First-principles data

Hf2Zr2VN5 [C2/m] | DFT-r2SCAN | average DOS within approximately ±0.2 eV of the Fermi level: 0.326 states/eV per atom | spin polarization ratio near the Fermi energy: 7.68 % | largest atomic spin magnetic moment: 1.773 Bohr magnetons
(1 0 0)-oriented CoPd3Ni4 surface [I4/mmm], 9.2 Å film | HISS (remark: doubtful: it includes the strain energy of another functional's geometry) | surface formation energy: 1.20 J/m^2
FeSi2 [P4/mmm] | r2SCAN-L | average DOS within approximately ±0.4 eV of the Fermi level: 0.415 states/eV per atom
ordered Sr1.5Ca0.5AuP [Cm] | PET-OMat-S (machine-learned potential) | volume per atom: 31.1 Å^3/atom
2H-TaSe2, Ca-on-Ta substitution (Ca_Ta), 1 in 8 | DFT-r2SCAN (remark: doubtful: it includes the strain energy of another functional's geometry) | energy of substitution: 0.58 eV
BaLa2Se3 [P-3m1], S-on-Se substitution (S_Se) (next to 3 Ba and 3 La), 1 in 12 | DFT-r2SCAN | energy of substitution: -0.20 eV
Pt4Pd3Al [C2/m], Cd substituting for Al, 1 in 4 | DFT-r2SCAN | lattice parameter a: 5.548 Å | unit-cell edge length b: 5.546 Å | c-axis lattice parameter: 8.276 Å | average bond length at the dopant site (12 nearest neighbors): 2.791 Å | ΔV_atom/V_atom: 1.146 %
(1 0 0)-oriented SrPdCuGe2 surface [I-4m2], 6.5 Å film | PET-OMAD-S (machine-learned potential) | surface formation energy: 0.98 J/m^2
HfZr3Pd2 [P4mm], (110) surface, 7.0 Å film | MS-PBEl | average DOS within approximately ±0.2 eV of the Fermi level: 1.161 states/eV per atom
BaMg2Ag4Zn [R-3m], Li substituting for Ag (13-fold site), 1 in 16 | DFT-PBEsol | energy of substitution: -0.02 eV
BeZnS2 [Cm] | PET-OMat-S (machine-learned potential) | frequency of the lowest Γ-point optical mode (negative values denote imaginary frequencies): 82.57 cm^-1
Ti2PtAl3 [P63/mmc], neutral Ti-on-Al antisite defect (Ti_Al), 36-atom cell | DFT-PBEsol | average DOS within approximately ±0.4 eV of the Fermi level: 0.955 states/eV per atom | spin polarization ratio near the Fermi energy: -2.69 % | largest atomic spin magnetic moment: 0.235 Bohr magnetons